Calculated properties

Ge_S in sphalerite (zinc monosulfide) was studied in HSE06 (remark: this charge state isn't settled), where its nearest-neighbor Ge-S distance (charge state +4) equals 2.41 Å, its off-centre displacement of the Ge atom at charge +4 equals 1.86 Å, its nearest-neighbor Ge-Zn distance (charge state +1) equals 2.59 Å, its off-centre displacement of the Ge atom at charge +1 equals 0.02 Å, its nearest-neighbor Ge-Zn distance (charge state 0) equals 2.37 Å and its off-centre displacement of the Ge atom at charge 0 equals 0.08 Å.